Simulation summary

crystal & space group & system & functional & result \\
\hline
tetragonal AlSn$_3$La$_{12}$ & P4/mmm, No. 123 & - & HSE06 & elastic constant C33 67.21 GPa; elastic constant C44 30.09 GPa; Poisson's ratio (Hill average) 0.258; longitudinal speed of sound in a polycrystal 3.369 km/s; transverse speed of sound in a polycrystal 1.925 km/s; elastic Debye temperature 200.4 K \\
tetragonal AuKH$_3$ & I4/mmm, No. 139 & - & LDA & hole mass (harmonic mean over directions) 0.247 m_e \\
Hf3ZrS8 & R-3m & +3.6% uniaxial strain along [1-100] & rev-vdW-DF2 & volume 23.1 Å³/atom \\
LaRh2Si2 & I4/mmm, No. 139 & on the lattice of URh2Si2 & r2SCAN & density of states within about 0.4 eV of the Fermi level 0.482 states/eV per atom; highest zone-centre vibration of the computed cell 406.1 cm⁻¹ \\